- yttrium scandium gold germanide (YScAu2Ge2) (space group P3m1), (11-20) facet, 4.4-Å-thick slab: r2SCAN specific surface energy 1.3 J m⁻²
- Pt7Cu5 (space group C2/m), (010) surface, 12.1 Å film: PBEsol specific surface energy 2.3 J m⁻²